Calculated properties

We ran DFT (PBEsol) on a neutral barium monovacancy in Bi2Zn2Ba (space group I4/mmm) (25-atom supercell) and found that its DOS within ~0.4 eV of EF is 0.306 states/eV per atom.